DFT results

| Compound | Space group | Functional | Remark | Result |
|---|---|---|---|---|
| BaLa$_2$MnS$_5$ | I4/mcm | r²SCAN shifted to the HSE06 gap | - | zero-frequency electronic refractive index 2.53; high-frequency dielectric constant 6.40; index of refraction at 589 nm 2.74; Δn (long-wavelength limit) 0.019; birefringence at 589 nm 0.040; direct-transition absorption onset at α = 1 × 10⁴ cm⁻¹ 2.47 eV |
| La$_4$SbTe$_3$ | I4/mmm | r²SCAN+rVV10 | - | E$_f$ -1.79 eV atom⁻¹ |
| Zr$_2$Co | I4/mcm | DFT-r2SCAN | - | imaginary part of the dielectric constant due to interband transitions at 0.5 eV 85; imaginary part of the dielectric constant due to interband transitions at 0.75 eV 66; imaginary part of the dielectric constant due to interband transitions at 1 eV 54; imaginary part of the dielectric constant due to interband transitions at 1.25 eV 41; imaginary part of the dielectric constant due to interband transitions at 1.5 eV 33; imaginary part of the dielectric constant due to interband transitions at 2 eV 26 |
| Au$_2$Zn$_2$In | P4/mbm | DFT-r2SCAN | - | ρλ product along the least favorable axis 11.7 ×10⁻¹⁶ Ω m² |
| Ag3Mn(PO4)2 | P-1 | r²SCAN+U | - | bulk-to-shear modulus ratio 2.88; longitudinal sound velocity 4.99 km/s; transverse acoustic velocity 2.43 km/s; average acoustic velocity 2.73 km/s; Debye temperature θ$_D$ 354 K; κ$_L$,min 1.0 W/m·K |
| ZrGaAl | Pnma | DFT-r2SCAN | - | mean Zr Bader volume 16.2 Å³; mean Ga Bader volume 24.6 Å³; mean Al Bader volume 12.1 Å³ |
| Na$_3$Tm$_2$ScO$_6$ | C2/m | DFT-r2SCAN | - | effective hole mass parallel to a 2.0 m_e; m$_h$* along b 2.0 m_e; effective mass of holes along c* 4.9 m_e |
| C$_{18}$H$_{24}$Au$_2$Cl$_2$N$_8$P$_2$ | P$\bar{1}$ | r²SCAN+rVV10 | - | band-gap shift per unit pressure -167 meV/GPa; calculated dE_g/d ln V 2.01 eV; calculated volume deformation potential of the minimum direct band gap 1.95 eV; bulk modulus (K) 12.0 GPa |
| SnSe | P6$_3$/mmc | r²SCAN+rVV10 | - | closest Sn–Se contact distance 3.01 Å |
| Mg$_3$Ga$_{13}$ | Amm2 | DFT-r2SCAN | - | L* 96; CIELAB a* 0.00; yellowness (b*) 0.00; C* 0.00 |
| Ba$_2$Ag$_7$Zn | P$\bar{4}$m2 | DFT-r2SCAN | - | L* 87; CIELAB a* -2; yellowness (b*) 2; C* 3 |
| Fe$_2$PSe$_3$ | Pm | DFT-HSE06 | - | calculated E$_{gap}$ 0.48 eV |
| Ni$_7$Pd$_5$ | C2/m | DFT-r2SCAN | - | logarithmic volume derivative of the magnetic moment 0.57; bulk modulus (K) 184 GPa |
| Ba$_2$CuAu$_4$Ge$_3$ | P$\bar{4}$m2 | DFT-r2SCAN | - | E$_f$ -0.49 eV atom⁻¹ |
| Ni$_2$SbTe$_2$ | P6$_3$/mmc | r²SCAN+rVV10 | - | mean Ni Bader volume 12.7 Å³; mean Sb Bader volume 20.3 Å³; mean Te Bader volume 29.2 Å³ |
| Mg | P6$_3$/mmc | DFT-r2SCAN | - | volume per atom 22.7 A^3/atom |
| Nb3GaCN | P-3m1 | DFT-r2SCAN | - | real dielectric function ε$_1$(633 nm) -2.3; dielectric loss factor ε″ at 633 nm wavelength 33 |
| Cu$_2$CoB$_2$O$_6$ | P2$_1$/c | r²SCAN+U | - | G 45.7 GPa; Young's modulus 121 GPa; Poisson's ratio ν 0.32; D$_{calc}$ 4.59 g/cm³; bulk modulus (K) 89.8 GPa; Ranganathan–Ostoja-Starzewski anisotropy index 3.8 |
| RbRh(SeO$_4$)$_2$ | R$\bar{3}$ | DFT-r2SCAN | - | volume per atom 15.1 A^3/atom |
| Li$_3$Cr$_2$VO$_6$ | C2/m | r²SCAN+U shifted to the HSE06 gap | - | direct-transition absorption onset at α = 1 × 10⁴ cm⁻¹ 3.16 eV; calculated onset–gap separation (E$_{onset}$ − E$_{gap}$) 0.16 eV; direct-transition absorption onset at α = 10 × 10⁴ cm⁻¹ 3.16 eV; linear absorption coefficient (direct transitions, 589 nm) 0.00 per μm; ideal solar cell efficiency η (thickness L = 0.5 μm, direct absorption) 2.4 % |
| SrCo$_2$In$_5$ | Immm | DFT-r2SCAN | - | second-order elastic constant C$_{11}$ 91.2 GPa; second-order elastic constant C$_{12}$ 39.1 GPa; second-order elastic constant C$_{13}$ 29.1 GPa; second-order elastic constant C$_{22}$ 105 GPa; second-order elastic constant C$_{23}$ 42.6 GPa; second-order elastic constant C$_{33}$ 95.7 GPa |
| HfZr$_2$NiPd$_3$As$_4$ | Pm | DFT-r2SCAN | - | ρλ product along the least favorable axis 252 ×10⁻¹⁶ Ω m² |
| KBa$_2$RhH$_8$ | P$\bar{3}$m1 | DFT-r2SCAN | - | mean K Bader volume 21.5 Å³; mean Ba Bader volume 27.3 Å³; mean Rh Bader volume 17.2 Å³; mean H Bader volume 10.8 Å³ |
| ZrTiAl | Cmcm | DFT-r2SCAN | - | ρλ product along the least favorable axis 31.0 ×10⁻¹⁶ Ω m² |
| C6H10S | C2/c | r²SCAN+rVV10 | - | mean C Bader volume 11.1 Å³; mean H Bader volume 6.9 Å³; mean S Bader volume 25.4 Å³ |
| Rb$_2$ErTmSe$_4$ | P2/m | r²SCAN+rVV10 | - | effective hole mass parallel to a 0.49 m_e; m$_h$* along b 0.49 m_e; effective mass of holes along c* 3.6 m_e |
| RbAs$_4$O$_6$At | P6/mmm | r²SCAN+rVV10 shifted to the HSE06 gap | - | zero-frequency electronic refractive index 2.13; high-frequency dielectric constant 4.52; index of refraction at 589 nm 2.22; Δn (long-wavelength limit) 0.166; birefringence at 589 nm 0.204; ν$_d$ 15 |
| H$_2$Si$_2$O$_3$ | R$\bar{3}$ | r²SCAN+rVV10 | - | E$_f$ -1.93 eV atom⁻¹ |
| Ti6Ir5Cu | Cmmm | DFT-r2SCAN | metallic, and in good metals electrons carry most of the heat | bulk-to-shear modulus ratio 2.95; longitudinal sound velocity 5.15 km/s; transverse acoustic velocity 2.49 km/s; average acoustic velocity 2.80 km/s; Debye temperature θ$_D$ 340 K; κ$_L$,min 0.94 W/m·K |
| Cr3Nb6O11 | P-3m1 | r²SCAN+U | - | Fermi-level DOS projected onto Cr 3d orbitals (per eV per Cr atom) 0.67; Fermi-level DOS projected onto Nb 4d orbitals (per eV per Nb atom) 0.26; Fermi-level DOS projected onto O 2p orbitals (per eV per O atom) 0.052 |
| Th2Zn17-type Sm$_2$Fe$_{15}$Al$_2$ | - | DFT-r2SCAN | - | ρλ product along the least favorable axis 20.5 ×10⁻¹⁶ Ω m²; degree of spin polarization of the current 64 % |
| RhPtZn$_2$ | P4/mmm | DFT-r2SCAN | - | bulk elastic modulus 198 GPa |